{"formula": "zircon (ZrSiO₄)", "case": "F interstitial defect", "xc": "DD-RSH-CAM", "remark": "a lower state may be missing; this method missed its lab check", "transition level above valence band (+1/-1) [eV]": 3.38, "transition level below conduction band (+1/-1) [eV]": 4.62}
{"formula": "additional nickel atom in the amorphous In₂O₃ matrix", "case": "average of the lowest-energy sites of the cells", "xc": "r²SCAN", "remark": "not checked against measurements; a learned potential made the glass; charge or spin leaves the guest in some cells; an electronic state is unsure", "transition level above valence band (+3/+2) [eV]": 0.67}
{"formula": "beta-Ga2O3", "sg": "C2/m", "case": "S on O's site next to a vacancy of O, on the O site with 3 Ga neighbours at a mean 1.91 Å and the O site with 4 Ga neighbours at a mean 2.01 Å, net spin 0 μB at charge +2 and 1 μB at charge +1, in a metastable form at charge +1", "xc": "r²SCAN", "remark": "one charge is never the lowest (negative U); one charge would lose its carrier to a band; this method missed its lab check", "transition level above valence band (+2/+1) [eV]": 3.07, "transition level below conduction band (+2/+1) [eV]": -0.05}
{"formula": "zincblende zinc selenide", "sg": "F4̄3m", "case": "Sc at the Zn position", "xc": "r2SCAN with HSE06 band edges + a polaron self-interaction correction", "remark": "less sure for a partly filled d or f shell; the host's gap may be too narrow; this method missed its lab check", "transition level above valence band (+1/0) [eV]": 2.28, "transition level below conduction band (+1/0) [eV]": 0.14}
{"formula": "additional gallium atom in the amorphous HfO₂ matrix", "case": "average of the lowest-energy sites of the cells", "xc": "DD-PBE0 on r2SCAN geometries", "remark": "not checked against measurements; a learned potential made the glass", "transition level above valence band (+3/+1) [eV]": 3.89}
{"formula": "4H-silicon carbide", "sg": "P6₃mc", "case": "C-on-Si antisite defect neighboring Cl at the C position, C at the h site, Si at the k site, total moment 1 μB for q = +2 and 0 μB for q = +1, metastable geometry for q = +2", "xc": "HISS", "remark": "this method missed its lab check", "transition level above valence band (+2/+1) [eV]": 2.41, "transition level below conduction band (+2/+1) [eV]": 1.27}
{"formula": "sphalerite zinc telluride", "case": "Pt at the Zn position", "xc": "G0W0 from r2SCAN + r2SCAN+rVV10 relaxation energies", "remark": "spin-orbit coupling matters here, and is left out; less sure for a partly filled d or f shell; not converged with the cell's size; not checked against measurements", "transition level above valence band (-1/-2) [eV]": 1.93}
{"formula": "zincblende indium phosphide", "sg": "F4̄3m", "case": "Pt at the In position, spin magnetic moments of 3 and 2 μB in charge states 0 and -1, respectively", "xc": "r²SCAN", "remark": "the spin is unsure; this method missed its lab check", "transition level above valence band (0/-1) [eV]": 0.64, "transition level below conduction band (0/-1) [eV]": 0.38}